{"compound": "Pd8Al2Sb(100)", "space_group": "C2/m", "system": "13.2 Å thin film", "method": "r2SCAN meta-GGA", "⟨d_NN⟩ [Å]": 2.529, "z_max − z_min of the slab's atomic positions [Å]": 11.71, "shortest interatomic distance d_min [Å]": 2.472}
{"compound": "Ta3TiC3Si", "space_group": "Cm", "system": "neutral Ti antisite on the Ta site (TiTa) (site 3 of 3), 24-atom supercell, elemental reference states", "method": "r2SCAN meta-GGA", "remark": "doubtful: it includes the strain energy of another functional's geometry", "E_form [eV]": -0.58}
{"compound": "Ca2MgCo2", "space_group": "C2/m", "method": "HSE06 hybrid DFT", "calculated band-gap energy [eV]": 0.00}
{"compound": "TaRhNiZn", "space_group": "I-4m2", "system": "(100) surface, 7.7 Å film", "method": "r2SCAN+rVV10", "vacuum work function [eV]": 4.71}
{"compound": "Nb2Si3C5", "space_group": "P3m1", "system": "neutral C-site vacancy (VC) (site 1 of 5), 40-atom supercell, elemental reference states", "method": "r2SCAN meta-GGA", "E_form [eV]": 2.38}
{"compound": "caesium borohydride (CsBH4)", "space_group": "F-43m", "system": "(001) surface, 3.6 Å thin film", "method": "DFT-LDA", "ionization potential [eV]": 6.39}
{"compound": "CsTlTe", "space_group": "P3m1", "method": "DFT (PBEsol)", "elastic Debye temperature θ_D [K]": 90.66}
{"compound": "Ir5Rh", "space_group": "Amm2", "system": "(110) surface, 4.6 Å film", "method": "HSE06 hybrid DFT", "remark": "doubtful", "density of states within about 0.2 eV of the Fermi energy [states/eV per atom]": 0.979}
{"compound": "Ba2Pt4InSn", "space_group": "P-3m1", "method": "DFT (PBEsol)", "calculated band-gap energy [eV]": 0.00}
{"compound": "Co3PdNi2(11-20)", "space_group": "P-6m2", "system": "7.6 Å thin film", "method": "r2SCAN meta-GGA", "calculated band-gap energy [eV]": 0.00}
{"compound": "TeOSe", "space_group": "P21/m", "system": "Sb on the Se site (SbSe), sublattice concentration 1/8", "method": "mTASK", "net μ_spin per cell [μ_B]": 0.995, "maximum local spin moment [μ_B]": 0.357}
{"compound": "Y4SiSe3(100)", "space_group": "I4/mmm", "system": "8.6 Å thin film", "method": "r2SCAN+SOC", "remark": "doubtful", "density of states within about 0.2 eV of the Fermi energy [states/eV per atom]": 0.314}
{"compound": "AlSiP3", "space_group": "Pnma", "system": "(100) surface, 5.9 Å film", "method": "MS0", "remark": "doubtful: it includes the strain energy of another functional's geometry", "specific surface energy [J/m2]": 0.55}
{"compound": "SrPtTeO6(11-20)", "space_group": "P312", "system": "5.2 Å thin film", "method": "DFT (PBEsol)", "ionization potential [eV]": 6.23}
{"compound": "FeNi6(10-11)", "space_group": "R-3", "system": "12.3 Å thin film", "method": "r2SCAN meta-GGA", "density of states within about 0.2 eV of the Fermi energy [states/eV per atom]": 0.982, "near-E_F spin polarization [%]": -69.32, "maximum local spin moment [μ_B]": 3.156}
{"compound": "β-beryllium oxide", "system": "H on the O site (HO), sublattice concentration 1/32", "method": "MS-PBEl", "net μ_spin per cell [μ_B]": 1, "maximum local spin moment [μ_B]": 0.156}
{"compound": "Ba2LaNbO6", "space_group": "C2/m", "system": "Ga on the Nb site (GaNb), sublattice concentration 1/4", "method": "r2SCAN meta-GGA", "unit-cell parameter a [Å]": 10.54, "b lattice parameter [Å]": 6.077, "c-axis lattice parameter [Å]": 6.147, "average bond length at the dopant site (6 nearest neighbors) [Å]": 2.013, "relative change in volume per atom [%]": -0.845}
{"compound": "Zr6PtPd", "space_group": "Pm-3", "system": "neutral Pd antisite on the Zr site (PdZr), 32 atoms per supercell", "method": "HSE06 hybrid DFT", "density of states within about 0.4 eV of the Fermi energy [states/eV per atom]": 0.763}
{"compound": "PdNi2Ge2(010)", "space_group": "Pm", "system": "5.5 Å thin film", "method": "HSE06 hybrid DFT", "vacuum work function [eV]": 4.77}
{"compound": "Cr2GaC", "space_group": "R-3m", "system": "(11-20) surface, 7.1 Å film", "method": "HSE06 hybrid DFT", "density of states within about 0.2 eV of the Fermi energy [states/eV per atom]": 0.213, "near-E_F spin polarization [%]": 7.83, "maximum local spin moment [μ_B]": 2.747}
{"compound": "Ca2PdIn", "space_group": "P4/mmm", "method": "OFR2", "calculated band-gap energy [eV]": 0.00}
{"compound": "Ni3Si4", "space_group": "R-3m", "system": "Ge on the Si site (GeSi) (6-fold site), sublattice concentration 1/16", "method": "HSE06 hybrid DFT", "substitutional energy [eV]": 0.21}
{"compound": "SrAuBi(11-20)", "space_group": "P63mc", "system": "9.6 Å thin film", "method": "HSE06 hybrid DFT", "EA [eV]": 3.34}
{"compound": "Mg4NiZn", "space_group": "Fmmm", "system": "Ga substituting for Zn, 1 in 4", "method": "HSE06 hybrid DFT", "substitutional energy [eV]": -0.28}
{"compound": "Hf6CN2(11-20)", "space_group": "P-31m", "system": "8.3 Å thin film", "method": "HSE06 hybrid DFT", "remark": "doubtful", "density of states within about 0.2 eV of the Fermi energy [states/eV per atom]": 0.611}
{"compound": "NbVMo2", "space_group": "Fm-3m", "system": "(110) surface, 8.8 Å film", "method": "r2SCAN meta-GGA", "density of states within about 0.2 eV of the Fermi energy [states/eV per atom]": 0.918}
{"compound": "Fe3Co", "space_group": "P4/nmm", "method": "r2SCAN meta-GGA", "unit-cell parameter a [Å]": 2.833, "c-axis lattice parameter [Å]": 11.49, "ρ_calc [g/cc]": 8.153, "⟨d_NN⟩ [Å]": 2.449, "shortest interatomic distance d_min [Å]": 2.441}
{"compound": "ScCuOS(11-20)", "space_group": "R-3m", "system": "3.6 Å thin film", "method": "HSE06 hybrid DFT", "ionization potential [eV]": 5.62}
{"compound": "MgV2Se4", "space_group": "C2/m", "method": "rMS-RPBEl", "density of states within about 0.2 eV of the Fermi energy [states/eV per atom]": 0.455}
{"compound": "CdI2-type silicon disulfide", "system": "Fe on the Si site (FeSi), sublattice concentration 1/9", "method": "optPBE-vdW", "net μ_spin per cell [μ_B]": 1.997, "maximum local spin moment [μ_B]": 1.766}
{"compound": "RhIr3", "space_group": "Fmmm", "method": "SCAN+rVV10", "density of states within about 0.4 eV of the Fermi energy [states/eV per atom]": 0.886}
{"compound": "PbTi3O7", "space_group": "P21/m", "method": "r2SCAN0", "calculated band-gap energy [eV]": 4.25}